Computed values

formula  system  method  remark  E_ads for reactive adsorption from the gas phase (negative if exothermic) [eV]
GeH₄ adsorbed on the bare (111) facet of Cu  coverage 1.14 per nm², reacted: split into GeH3 (on Cu) and H (on Cu), 1 Ge-H bond opened  r2SCAN+rVV10  this method missed its lab check; other products may be lower  -1.17
CF₃COOH on amorphous HfO₂ with 6.7 OH/nm²  coverage 0.84 per nm², reacted: split into C2O2F3 (on Hf) and H (on O), 1 O-H bond opened  r2SCAN+rVV10  not checked against measurements; one small patch, and a learned potential made the glass; other products may be lower  -1.82
trifluoroacetylacetone (enol) adsorbed on β-Si3N4(0001) with 6.0 NH2 and 6.0 NH per nm²  coverage 0.67 per nm², reacted: split into C5H4O2F3 (unbound) and H (on N), 1 O-H bond opened  r2SCAN+rVV10  not checked against measurements; other products may be lower  -0.98
SiCl₄/amorphous SiO₂ adsorption system, dried surface with strained, exposed silicon and 1.4 free OH per nm²  coverage 0.69 per nm², reacted: split into SiCl3 (on O) and Cl (on Si), 1 Si-Cl bond opened  r2SCAN+rVV10  this method missed its lab check; one small patch, and a learned potential made the glass; the surface is metastable, as it has a lower form; other products may be lower  -3.35
CO₂ on amorphous InGaZnO₄ with 6.9 OH/nm²  coverage 0.86 per nm², reacted: CHO3 (with OH from the surface, on In and Zn)  rev-vdW-DF2//r2SCAN+rVV10  not checked against measurements; one small patch, and a learned potential made the glass; the surface is metastable, as it has a lower form; other products may be lower  -0.72
AlCl₃ on the fluorinated (0001) surface of wurtzite ZnO, bridging F density 5.6 nm⁻²  coverage 0.92 per nm², reacted: split into AlCl2 (on F and Zn) and Cl (on Zn), 1 Al-Cl bond opened  ωB97M-V//r2SCAN+rVV10  not checked against measurements; the slab has an unscreened polarization field; counts from the monomer, though the vapour can be largely dimers; other products may be lower  -4.08
SiCl4 adsorbed on bare Ti(0001)  coverage 0.84 per nm², reacted: split into Si (on Ti) and 4 × Cl (on Ti), 4 Si-Cl bonds opened  rev-vdW-DF2  the same calculation in r2SCAN+rVV10 missed its lab check; the program warned about an electronic state; other products may be lower  -9.05
CF₂ on OH/H-terminated Si(100)-(2×1), one of each per dimer, with the OH groups all on one side of the dimer row  coverage 0.85 per nm², reacted: CHF2 (with H from the surface, on O)  HSE06-D3//r2SCAN+rVV10  not checked against measurements; other products may be lower  -2.83
SiF₄ adsorbed on the bare (110) facet of W  coverage 0.88 per nm², reacted: split into SiF3 (on W) and F (on W), 1 Si-F bond opened  r2SCAN+rVV10  this method missed its lab check; other products may be lower  -1.27
AlHMe2 adsorbed on Ir(111), with a quarter layer of O in fcc hollows (2×2)  coverage 0.98 per nm², reacted: split into AlCH3 (on Ir and O), H (on Ir) and CH3 (on O), 1 Al-H and 1 Al-C bonds opened  rev-vdW-DF2  not checked against measurements; counts from the monomer, though the vapour can be largely dimers  -4.12
trimethyl gallium adsorbed on the bare (110) facet of In₀.₅Ga₀.₅As  coverage 0.69 per nm², reacted: split into GaC2H6 (on As) and CH3 (on Ga), 1 Ga-C bond opened  r2SCAN+rVV10  this method missed its lab check; the alloy is an ordered stand-in; other products may be lower  -1.41
Si(nPr)(OMe)3 adsorbed on bare Mo(110)  coverage 0.65 per nm², reacted: split into SiC5H13O2 (on Mo) and CH3O (on Mo), 1 Si-O bond opened  r2SCAN+rVV10  this method missed its lab check; other products may be lower  -2.48